AgCuFe2O4 [P-6m2], neutral O vacancy (3-fold site), 32-atom cell
functional: r2SCAN
remark: doubtful: the result may have an error that comes from the set-up or the analysis
average outward relaxation of the first-neighbor shell around the defect: 0.013 Å

Pt4Sn [C2/c], neutral Pt vacancy (11-fold site), 30-atom cell
functional: r2SCAN
average outward relaxation of the first-neighbor shell around the defect: -0.050 Å
maximum change in position of a host atom: 0.180 Å

mercury zinc sulfide HgZn$_{3}$S$_{4}$ [R3m, #160], neutral Zn vacancy (site 6 of 6), periodic cell with 48 atoms
functional: r2SCAN
average outward relaxation of the first-neighbor shell around the defect: -0.061 Å
maximum change in position of a host atom: 0.248 Å

barium gold germanide Ba$_{4}$Au$_{5}$Ge$_{3}$ [Cm, #8], neutral Ba vacancy (next to 6 Au, 1 Ba and 6 Ge), periodic cell with 36 atoms
functional: r2SCAN
average outward relaxation of the first-neighbor shell around the defect: -0.027 Å
maximum change in position of a host atom: 0.317 Å

Pt-Cu-In compound Pt$_{9}$Cu$_{2}$In [P4/mmm, #123], neutral Pt vacancy (site 3 of 4), periodic cell with 24 atoms
functional: r2SCAN
average outward relaxation of the first-neighbor shell around the defect: -0.040 Å
maximum change in position of a host atom: 0.065 Å

lithium aluminum sulfide Li$_{5}$AlS$_{4}$ [P2$_{1}$/m, #11], neutral Al antisite on the S site (site 2 of 3), periodic cell with 40 atoms
functional: r2SCAN
average outward relaxation of the first-neighbor shell around the defect: 0.182 Å
maximum change in position of a host atom: 0.405 Å

Sc-Rh-Ga compound Sc$_{5}$Rh$_{6}$Ga [Immm, #71], neutral Sc vacancy (site 2 of 3), periodic cell with 24 atoms
functional: r2SCAN
remark: doubtful: the result may have an error that comes from the set-up or the analysis
average outward relaxation of the first-neighbor shell around the defect: -0.038 Å

uranium gold antimonide UAuSb$_{2}$ [P4/nmm, #129], neutral U vacancy, periodic cell with 32 atoms
functional: PBEsol
average outward relaxation of the first-neighbor shell around the defect: -0.024 Å
maximum change in position of a host atom: 0.079 Å

YGaGe [P3m1], neutral Ge vacancy, 24-atom cell
functional: r2SCAN
average outward relaxation of the first-neighbor shell around the defect: -0.649 Å
maximum change in position of a host atom: 0.669 Å

scandium nickel iodide Sc$_{7}$NiI$_{12}$ [R-3, #148], neutral I vacancy (site 1 of 2), periodic cell with 40 atoms
functional: r2SCAN
average outward relaxation of the first-neighbor shell around the defect: 0.225 Å
maximum change in position of a host atom: 0.360 Å

CrSbSe [P2$_{1}$3, #198], neutral Sb vacancy, periodic cell with 24 atoms
functional: r2SCAN
average outward relaxation of the first-neighbor shell around the defect: -0.004 Å
maximum change in position of a host atom: 0.218 Å

SrPdSb [P63/mmc], neutral Sr-on-Sb antisite, 24-atom cell
functional: r2SCAN
average outward relaxation of the first-neighbor shell around the defect: 0.163 Å
maximum change in position of a host atom: 0.207 Å

K3MnH5 [No. 140], neutral H vacancy defect (1-fold site), 36-atom cell
functional: r2SCAN
remark: not the ground state
average outward relaxation of the first-neighbor shell around the defect: 0.194 Å
maximum change in position of a host atom: 0.410 Å

La2Rh4AuAs3 [P-4m2], neutral As vacancy (4-fold site), 30-atom cell
functional: r2SCAN
average outward relaxation of the first-neighbor shell around the defect: 0.237 Å
maximum change in position of a host atom: 0.358 Å

lanthanum indium carbide La$_{9}$In$_{3}$C$_{2}$ [P-3m1, #164], neutral In antisite on the La site (14-fold site), periodic cell with 28 atoms
functional: r2SCAN
average outward relaxation of the first-neighbor shell around the defect: 0.110 Å
maximum change in position of a host atom: 0.631 Å

KTiS2 [R3m], neutral S vacancy (site 2 of 2), 28-atom cell
functional: r2SCAN
average outward relaxation of the first-neighbor shell around the defect: 0.377 Å
maximum change in position of a host atom: 0.398 Å

yttrium palladium silicide Y$_{3}$Pd$_{2}$Si$_{3}$ [P2$_{1}$/m, #11], neutral Pd vacancy, periodic cell with 32 atoms
functional: r2SCAN
average outward relaxation of the first-neighbor shell around the defect: 0.057 Å
maximum change in position of a host atom: 0.168 Å

Sn$_{3}$Ge$_{7}$Si$_{2}$ [P3m1, #156], neutral Ge antisite on the Sn site (next to 1 Si and 3 Sn), periodic cell with 36 atoms
functional: r2SCAN
average outward relaxation of the first-neighbor shell around the defect: -0.149 Å
maximum change in position of a host atom: 0.162 Å

Mg$_{3}$Y$_{3}$IrAgCu [P3, #143], neutral Mg antisite on the Y site, periodic cell with 27 atoms
functional: r2SCAN
average outward relaxation of the first-neighbor shell around the defect: -0.041 Å
maximum change in position of a host atom: 0.114 Å

scandium manganese gallium germanide ScMn$_{6}$GaGe$_{5}$ [P-6m2, #187], neutral Mn antisite on the Ge site (site 3 of 4), periodic cell with 39 atoms
functional: r2SCAN
average outward relaxation of the first-neighbor shell around the defect: 0.089 Å
maximum change in position of a host atom: 0.110 Å

Ti-Co-Al compound TiCo$_{6}$Al [P4/mmm, #123], neutral Co vacancy (next to 4 Al and 8 Co), periodic cell with 32 atoms
functional: PBEsol
average outward relaxation of the first-neighbor shell around the defect: -0.013 Å
maximum change in position of a host atom: 0.065 Å

zirconium nickel bismuth antimonide Zr$_{3}$Ni$_{4}$Bi$_{2}$Sb$_{2}$ [Fmm2, #42], neutral Zr vacancy (site 1 of 2), periodic cell with 33 atoms
functional: r2SCAN
average outward relaxation of the first-neighbor shell around the defect: 0.025 Å
maximum change in position of a host atom: 0.103 Å

Zr3AlS [Cmcm], neutral Al-on-S antisite, 30-atom cell
functional: r2SCAN
average outward relaxation of the first-neighbor shell around the defect: 0.104 Å
maximum change in position of a host atom: 0.122 Å

Zn$_{3}$PBrI$_{2}$ [Pm, #6], neutral I vacancy (2-fold site), periodic cell with 28 atoms
functional: HSE06
average outward relaxation of the first-neighbor shell around the defect: 0.028 Å
maximum change in position of a host atom: 0.553 Å